formula & space group & case & method & remark & result \\
\hline
Ti2Ga & P63/mmc & (10-10) surface, 11.6 Å film & PET-MAD-S 1.6 (machine-learned potential) & - & surface energy 2.28 J/m2 \\
GeSb2Se4 & R3m, no. 160 & freestanding sheet, 2 layers thick & r2SCAN+rVV10 & doubtful & work function 5.81 eV \\
α-LiAlO2 & R-3m & (11-20) surface, 4.2 Å film & PBE0@PBE & - & electron affinity 2.03 eV \\
NbMoSe4 & Pmma, no. 51 & freestanding sheet, layer number N = 1 & rSCAN & - & work function 5.68 eV \\